Computed values

At the ωB97X-D3(BJ) level, the reactant complex of the gas-phase insertion Al(CH3)2Cl + SiF2 → Al(SiClF2)(CH3)2 (singlet) shows a scissile Al–Cl bond distance of 2.29 angstrom, a MBO of the Al–Cl bond that breaks in the reaction of 0.63, a r(Al–Si) for the bond made in the reaction of 3.05 angstrom, a Mayer bond order (MBO) of the Al–Si bond created during the reaction of 0.05, a r(Si–Cl) for the bond made in the reaction of 2.40 angstrom and a Mayer bond order (MBO) of the Si–Cl bond created during the reaction of 0.61.
According to PBE0-D3(BJ), gaseous AlCl3(CO) has an Al-Cl bond length (central atom to ligand) of 2.092 angstrom, an Al-C bond length (central atom to ligand) of 2.172 angstrom, an IAO partial charge of the central Al atom of 0.92 e and a net atomic charge of the central aluminum atom by Bader partitioning of 2.43 e.
At the ωB97X-D3(BJ) level, an intermediate species in the vapor-phase ligand exchange of HfCl₄ with Al(C₂H₅)₃ producing Hf(C₂H₅)Cl₃ and Al(C₂H₅)₂Cl (singlet, with both the old and the new bonds) shows a r(Al–Cl) for the bond made in the reaction of 2.25 angstrom and a Mayer bond order (MBO) of the Al–Cl bond created during the reaction of 0.72.
According to ωB97X-D3(BJ), gaseous AlCl(NMe3)⁺ (doublet, cation of: chloro(trimethylamine)aluminium) has a distance between the aluminum and chlorine atoms of 2.063 angstrom, a distance between the aluminum and nitrogen atoms of 1.994 angstrom and a chlorine–aluminum–nitrogen angle of 109 °.
According to ωB97X-D3(BJ), the gas-phase ligand exchange Al(CH3)2Cl + Al(CH3)2Cl → Al(CH3)Cl2 + Al(CH3)3 has an Al-Cl bond length in the first product (bond formed by the reaction) of 2.09 angstrom, a first-product Mayer bond order for the newly created Al–Cl bond of 1.21, a Hirshfeld atomic charge of aluminum in product 1 of 0.56 e, a d(Al–C) of the new bond in the second product of 1.96 angstrom, a Mayer bond index for the Al-C bond formed in the second product of 1.05 and a charge on the aluminum centre in the second product by Hirshfeld partitioning of 0.59 e.
According to ωB97X-D3(BJ), the product complex for the gas-phase ligand-exchange reaction InCl₃ + Al(C₂H₅)₃ → In(C₂H₅)Cl₂ + Al(C₂H₅)₂Cl (singlet) has a r(Al–Cl) for the bond made in the reaction of 2.30 angstrom and a Mayer bond order (MBO) of the Al–Cl bond created during the reaction of 0.67.
According to ωB97X-D3(BJ), AlCl₃ + H₂O₂ → Al(OOH)Cl₂ + HCl (gas-phase protonolysis) has a reacting Al-Cl bond length in reactant 1 of 2.07 angstrom, a Mayer bond order (MBO) of the reactive Al–Cl bond in the first reactant of 1.27, a Hirshfeld partial charge on the Al atom of the first reactant of 0.54 e, a R_H–O (reacting bond in reactant 2) of 0.97 angstrom and a Mayer bond order (MBO) of the reactive H–O bond in the second reactant of 0.98.
According to ωB97X-D3(BJ), gaseous AlCl(OH)2 (name: chlorodihydroxoaluminium) has a distance between the aluminum and chlorine atoms of 2.082 angstrom, a distance from central Al to ligand O of 1.688 angstrom, a smallest Cl–Al–O bond angle of 118 °, a ∠(Cl–Al–O)_max of 121 ° and a bond angle ∠(O–Al–O) of 121 °.
At the ωB97X-D3(BJ) level, gaseous AlCl2(NEt2) (name: dichloro(diethylamido)aluminium) shows a distance from central Al to ligand Cl of 2.084 angstrom, a distance between the aluminum and nitrogen atoms of 1.750 angstrom, a bond angle ∠(Cl–Al–Cl) of 119 °, a smallest Cl–Al–N bond angle of 120 ° and a ∠(Cl–Al–N)_max of 121 °.
At the ωB97X-D3(BJ) level, gaseous AlCl2(NCO)⁺ (doublet, cation of: dichloro(isocyanato)aluminium) shows a distance from central Al to ligand Cl of 2.023 angstrom, a distance between the aluminum and nitrogen atoms of 1.892 angstrom, a bond angle ∠(Cl–Al–Cl) of 144 ° and a chlorine–aluminum–nitrogen angle of 108 °.
According to ωB97X-D3(BJ), the product complex for the gas-phase ligand-exchange reaction SiCl₄ + AlI₃ → SiCl₃I + AlClI₂ (singlet) has a r(Al–Cl) for the bond made in the reaction of 2.10 angstrom and a Mayer bond order (MBO) of the Al–Cl bond created during the reaction of 1.18.
According to ωB97X-D3(BJ), the gas-phase abstraction Al(CH3)2Cl + H → Al(CH3)2 + HCl has a reacting Al-Cl bond length in reactant 1 of 2.11 angstrom, a Mayer bond order (MBO) of the reactive Al–Cl bond in the first reactant of 1.14 and a Hirshfeld partial charge on the Al atom of the first reactant of 0.58 e.